Task: estimate the RPBE//rev-vdW-DF2 result for the decomposition of surface-bound CH3CH(CH3)OH to surface-bound CH3CH(CH2)OH and H on Mo(110) with 10.7 coadsorbed O atoms per nm² (in-plane cell area 1.12 nm²) (remark: the layer has a lower arrangement that the search missed; the barrier may be too high, as the path starts above the reactants' lowest state; any barrier to entering the layer is left out).
Answer: energy of the transition state relative to the gas-phase reactant 1.61 eV